Simulation summary

Compound; System; Theory; Remark; Result
substitutional S on the Pt site in freestanding 1T-PtS2 monolayer; -; r2SCAN+rVV10; such values missed their lab check; "transition level above valence band (0/-1) 2.35 eV; transition level below conduction band (0/-1) -0.29 eV; transition level relative to the vacuum level (0/-1) -4.33 eV"
aqueous cleavage of the Si-F bond of Si(OSiH3)3-F (a cluster model of fluorinated SiO2) by HO2⁻ (keeping its O-O bond); 3 added explicit waters, c(etchant) = 1 mol/L, along the associative path; ωB97M-V/SMD//B3LYP-D4; this method missed its lab check; "gas-phase electronic part of the Gibbs energy barrier at 25 °C 44.4 kJ/mol; continuum solvation part of the Gibbs energy barrier at 25 °C -12.0 kJ/mol; zero-point part of the Gibbs energy barrier at 25 °C -4.3 kJ/mol; thermal enthalpy part of the Gibbs energy barrier at 25 °C 1.5 kJ/mol; entropic (-TΔS) part of the Gibbs energy barrier at 25 °C -2.9 kJ/mol"